Task: estimate the r2SCANh result for Al3Ga3As4Sb2 [Cm] (remark: doubtful: it includes the strain energy of another functional's geometry).
Answer: ΔE_mix vs. Imm2 Al3As2Sb and Imm2 Ga3As2Sb 2.330 meV atom⁻¹